Simulation summary

Crystal, Space group, System, Method, Remark, Energy of the lowest plasmon for the best-conducting or the mean polarisation [eV]
Sc2InC, P63/mmc, -, "r2SCAN+rVV10, for the best-conducting or the mean polarisation", -, 12.54
MgLiGe, "F-43m, cubic", -, "r2SCAN, for the best-conducting or the mean polarisation", -, 2.26
AuZr2H2, "I4/mmm, tetragonal", -, "r2SCAN, for the best-conducting or the mean polarisation", above a zero of ε1 at 1.87 eV that is too damped to count, 13.46
SnIn7Ca, "P3m1, trigonal", -, "r2SCAN, for the best-conducting or the mean polarisation", -, 11.51
Ru3ThSi2, "P6/mmm, hexagonal", -, "r2SCAN, for the best-conducting or the mean polarisation", -, 17.42
PtInGa, P4/nmm, -, "r2SCAN, for the best-conducting or the mean polarisation", -, 13.87
Cu4Na3S4, "C2/m, monoclinic", -, "r2SCAN+rVV10, for the best-conducting or the mean polarisation", -, 1.65
TiTaO4, Cmmm, -, "r2SCAN+rVV10, for the best-conducting or the mean polarisation", -, 1.55
PtPdTe3, "R-3m, rhombohedral", -, "r2SCAN, for the best-conducting or the mean polarisation", -, 18.84
Ta2Ga6SnC, R-3m, "wavelength: 532, thickness: 10", "PBEsol, for the best-conducting or the mean polarisation", -, 15.77
TaMgN2, "P6_3/mmc, hexagonal", -, "r2SCAN, for the best-conducting or the mean polarisation", -, 1.01
SnCu4Zr, "F-43m, cubic", -, "r2SCAN, for the best-conducting or the mean polarisation", -, 14.93